{"compound": "Ba3SnP3", "space_group": "P21/c", "system": "(001) surface, ending in Ba over Ba and Sn, from the bulk band edges", "method": "DFT-HSE06", "ionization potential (IP) [eV]": 2.8}